Relaxed structures from a DFT study of C at the coincidence interface of Cu(111) with β-Si3N4(0001)

They can include metastable forms and reference structures, such as a clean host or a free molecule. Learned potentials proposed many of the starting structures, and made any amorphous part.

A slab (CCu60N32Si24), relaxed in r2SCAN with the first 23 atoms held:
117
Lattice="7.5849 0 0 -3.7924 6.5687 0 0 0 37.65" pbc="T T F"
N 2.398 0.211 15.464
N 6.218 1.977 15.464
Si 0.215 2.674 15.516
N 0.006 4.386 15.549
N 2.779 4.402 15.464
Si -1.581 5.061 15.516
Si 1.384 5.423 15.516
Si 2.376 1.151 16.909
Si 5.415 1.488 16.909
N 1.024 2.183 16.947
N 3.798 2.197 16.91
Si 3.604 3.951 16.909
N -2.411 4.607 16.947
N 1.406 6.37 16.947
Cu 0.073 2.856 18.585
Cu -1.353 5.094 18.585
Cu 1.298 5.21 18.585
Cu 3.698 0.677 18.944
Cu 5.165 2.87 18.944
Cu 2.532 3.043 18.944
Cu 1.276 0.68 18.962
Cu 6.373 0.77 18.962
Cu 3.747 5.14 18.962
C -0.34 3.541 5.981
N -1.224 4.313 5.969
Si 1.943 5.947 6.503
N 1.624 0.473 6.74
N 6.366 1.179 6.771
N 3.414 4.898 6.759
Si -2.508 5.354 6.829
Si 0.335 1.716 6.862
N 3.823 2.186 7.992
Si 2.411 1.214 8.196
Si 5.37 1.375 8.186
Si 3.66 3.917 8.205
N 1.261 6.264 8.212
N 1.069 2.332 8.265
N -2.318 4.557 8.325
N 2.395 0.249 9.634
N 6.205 1.931 9.62
N 2.799 4.37 9.635
Si 1.385 5.377 9.647
Si 0.177 2.693 9.693
N 0.004 4.377 9.737
Si -1.536 5.089 9.717
Si 2.413 1.178 11.114
Si 5.389 1.489 11.102
N 1.001 2.171 11.124
N 3.808 2.196 11.071
Si 3.608 3.914 11.112
N -2.408 4.64 11.139
N 1.426 6.34 11.107
N 2.403 0.228 12.562
N 6.208 1.961 12.556
Si 0.204 2.67 12.589
N 0.004 4.384 12.597
N 2.791 4.39 12.56
Si -1.576 5.073 12.598
Si 1.391 5.412 12.578
Si 2.412 1.169 14.024
Si 5.385 1.505 14.02
N 1.01 2.179 14.033
N 3.801 2.197 14.029
Si 3.601 3.913 14.023
N -2.407 4.621 14.037
N 1.415 6.355 14.028
Cu 0.003 4.387 20.653
Cu -1.217 2.216 20.941
Cu 1.264 2.21 20.925
Cu -2.513 4.383 20.926
Cu 2.492 4.416 20.94
Cu -1.268 6.528 20.941
Cu 1.256 6.568 20.927
Cu 0.003 0.008 20.981
Cu 3.795 2.198 20.958
Cu -0.001 1.478 23.006
Cu 2.519 1.461 22.987
Cu 5.063 1.472 22.989
Cu -1.254 3.671 22.96
Cu 1.241 3.67 22.955
Cu 3.78 3.67 22.987
Cu -2.531 5.844 23.007
Cu -0.005 5.832 22.959
Cu 2.517 5.851 23.004
Cu 3.787 0.738 25.037
Cu -0.007 2.938 25.049
Cu 2.511 2.932 25.034
Cu 5.048 2.939 25.036
Cu 1.248 5.122 25.049
Cu 1.25 0.743 25.061
Cu 6.314 0.738 25.062
Cu -1.27 5.117 25.051
Cu 3.785 5.126 25.061
Cu 2.514 0.013 27.103
Cu 5.041 0.012 27.11
Cu 7.569 0.015 27.141
Cu 1.247 2.208 27.111
Cu 3.776 2.204 27.096
Cu 6.307 2.207 27.1
Cu -0.016 4.393 27.124
Cu 2.511 4.395 27.1
Cu 5.044 4.396 27.112
Cu 2.491 1.466 29.136
Cu 5.053 1.468 29.136
Cu 3.77 3.686 29.136
Cu -0.022 1.514 29.184
Cu -1.269 3.675 29.185
Cu 1.228 3.677 29.187
Cu -2.518 5.84 29.184
Cu -0.022 5.837 29.186
Cu 2.476 5.836 29.186
Cu 1.24 0.747 31.133
Cu 6.301 0.744 31.135
Cu 3.772 0.788 31.122
Cu 2.546 2.914 31.123
Cu 4.998 2.914 31.122
Cu 3.774 5.128 31.134
